First-principles data

According to r2SCAN, CoMnNdSiC [C2/m] has a density of 6.80 g/cm³, an energy above competing phases of 30 meV/atom and a states at Fermi level of 0.33 per eV per atom.